Calculated properties

When amorphous As26Ge26Ga17Se31 is calculated with r2SCAN+rVV10 (remark: a learned potential made the glass; its conductivities tend to be high), the Cahill-Pohl minimum thermal conductivity at 300 K is 0.44 W/(m K), the Cahill-Pohl minimum thermal conductivity at high temperature is 0.46 W/(m K), the longitudinal speed of sound is 3.34 km/s and the transverse speed of sound is 1.89 km/s.
We ran r2SCAN+rVV10 on non-crystalline ZnGaOx (Zn:Ga = 65:35) (remark: a learned potential made the glass) and found that its Cahill-Pohl minimum thermal conductivity at 300 K is 0.96 W/(m K), its Cahill-Pohl minimum thermal conductivity at high temperature is 1.1 W/(m K), its longitudinal speed of sound is 5.17 km/s and its transverse speed of sound is 2.56 km/s.
When non-crystalline Si–Sb–Te–S (23 at.% Si, 5 at.% Sb, 10 at.% Te and 62 at.% S) is calculated with r2SCAN+rVV10 (remark: a learned potential made the glass; its conductivities tend to be high), the Cahill-Pohl minimum thermal conductivity at 300 K is 0.30 W/(m K), the Cahill-Pohl minimum thermal conductivity at high temperature is 0.30 W/(m K), the longitudinal speed of sound is 2.52 km/s and the transverse speed of sound is 1.30 km/s.
When non-crystalline tantalum aluminum oxide (Al/(Ta+Al) = 0.17) is calculated with r2SCAN+rVV10 (remark: a learned potential made the glass), the Cahill-Pohl minimum thermal conductivity at 300 K is 0.76 W/(m K), the Cahill-Pohl minimum thermal conductivity at high temperature is 0.81 W/(m K), the longitudinal speed of sound is 3.95 km/s and the transverse speed of sound is 2.22 km/s.
We ran r2SCAN+rVV10 on amorphous Si62Ca29Zr9 oxide (remark: a learned potential made the glass) and found that its Cahill-Pohl minimum thermal conductivity at 300 K is 0.98 W/(m K), its Cahill-Pohl minimum thermal conductivity at high temperature is 1.1 W/(m K), its longitudinal speed of sound is 5.54 km/s and its transverse speed of sound is 3.11 km/s.
We ran r2SCAN+rVV10 on non-crystalline SiNbLaOx (Si:Nb:La = 68:27:5) (remark: a learned potential made the glass; the cells have voids) and found that its Cahill-Pohl minimum thermal conductivity at 300 K is 0.80 W/(m K), its Cahill-Pohl minimum thermal conductivity at high temperature is 0.87 W/(m K), its longitudinal speed of sound is 4.46 km/s and its transverse speed of sound is 2.65 km/s.
We ran r2SCAN+rVV10 on non-crystalline ZrAlOx (Zr:Al = 66:34) (remark: a learned potential made the glass) and found that its Cahill-Pohl minimum thermal conductivity at 300 K is 1.2 W/(m K), its Cahill-Pohl minimum thermal conductivity at high temperature is 1.4 W/(m K), its longitudinal speed of sound is 6.35 km/s and its transverse speed of sound is 3.31 km/s.
When amorphous Al89La11 oxynitride with 43% N is calculated with r2SCAN+rVV10 (remark: a learned potential made the glass), the Cahill-Pohl minimum thermal conductivity at 300 K is 1.3 W/(m K), the Cahill-Pohl minimum thermal conductivity at high temperature is 1.7 W/(m K), the longitudinal speed of sound is 7.73 km/s and the transverse speed of sound is 4.29 km/s.
When amorphous Si65N18C17 at 2.502 g/cm³ is calculated with r2SCAN+rVV10 (remark: a learned potential made the glass), the Cahill-Pohl minimum thermal conductivity at 300 K is 1.3 W/(m K), the Cahill-Pohl minimum thermal conductivity at high temperature is 1.7 W/(m K), the longitudinal speed of sound is 8.53 km/s and the transverse speed of sound is 5.24 km/s.
When non-crystalline HfTiZnOx (Hf:Ti:Zn = 67:27:6) is calculated with r2SCAN+rVV10 (remark: a learned potential made the glass), the Cahill-Pohl minimum thermal conductivity at 300 K is 0.93 W/(m K), the Cahill-Pohl minimum thermal conductivity at high temperature is 1.0 W/(m K), the longitudinal speed of sound is 4.82 km/s and the transverse speed of sound is 2.48 km/s.
We ran r2SCAN+rVV10 on non-crystalline Al-Mg-Ca-O-N (cation ratio Al:Mg:Ca = 61:23:16, N/(N+O) = 0.47) (remark: a learned potential made the glass) and found that its Cahill-Pohl minimum thermal conductivity at 300 K is 1.4 W/(m K), its Cahill-Pohl minimum thermal conductivity at high temperature is 1.8 W/(m K), its longitudinal speed of sound is 8.18 km/s and its transverse speed of sound is 4.51 km/s.
We ran r2SCAN+rVV10 on non-crystalline Si₀.₁₈₆C₀.₇₃₃N₀.₀₈₁:H (14 at.% H, ρ = 2.438 g/cm³) (remark: a learned potential made the glass) and found that its Cahill-Pohl minimum thermal conductivity at 300 K is 1.7 W/(m K), its Cahill-Pohl minimum thermal conductivity at high temperature is 2.9 W/(m K), its longitudinal speed of sound is 10.6 km/s and its transverse speed of sound is 6.06 km/s.
We ran r2SCAN+rVV10 on non-crystalline silicon strontium calcium oxide (Sr/(Si+Sr+Ca) = 0.12, Ca/(Si+Sr+Ca) = 0.08) (remark: a learned potential made the glass) and found that its Cahill-Pohl minimum thermal conductivity at 300 K is 0.98 W/(m K), its Cahill-Pohl minimum thermal conductivity at high temperature is 1.1 W/(m K), its longitudinal speed of sound is 5.40 km/s and its transverse speed of sound is 3.19 km/s.
When non-crystalline silicon germanium oxide (Si₀.₈₆Ge₀.₁₄O₂) is calculated with r2SCAN+rVV10 (remark: a learned potential made the glass), the Cahill-Pohl minimum thermal conductivity at 300 K is 0.99 W/(m K), the Cahill-Pohl minimum thermal conductivity at high temperature is 1.1 W/(m K), the longitudinal speed of sound is 5.54 km/s and the transverse speed of sound is 3.28 km/s.
When non-crystalline Si–Sb–Se (25 at.% Si, 15 at.% Sb and 60 at.% Se) is calculated with r2SCAN+rVV10 (remark: a learned potential made the glass; its conductivities tend to be high), the Cahill-Pohl minimum thermal conductivity at 300 K is 0.26 W/(m K), the Cahill-Pohl minimum thermal conductivity at high temperature is 0.26 W/(m K), the longitudinal speed of sound is 2.27 km/s and the transverse speed of sound is 1.24 km/s.
When non-crystalline AlSiOx (Al:Si = 73:27) is calculated with r2SCAN+rVV10 (remark: a learned potential made the glass), the Cahill-Pohl minimum thermal conductivity at 300 K is 1.3 W/(m K), the Cahill-Pohl minimum thermal conductivity at high temperature is 1.7 W/(m K), the longitudinal speed of sound is 7.40 km/s and the transverse speed of sound is 4.17 km/s.